Task: estimate the MS2 result for Bi2Ni9Mo in P4/mmm.
Answer: density of states N(E) averaged over approximately E_F ± 0.4 eV 0.873 states/eV per atom

Q: What does rev-vdW-DF2 give for PbS in I4/mmm (remark: doubtful: two programs disagree under rev-vdW-DF2)?
A: The ν (Hill average) is 0.265.
Experimentally, PbS (Fm-3m) has a Poisson's ratio of 0.27 (polycrystal).

Task: estimate the PBEsol result for ScSr2O3F in P4/nmm.
Answer: directionally averaged hole effective mass (harmonic mean) 1.700 mₑ

Q: What does WC give for cubic Laves phase Cr2Zr?
A: The computed band gap E_g is 0.00 eV.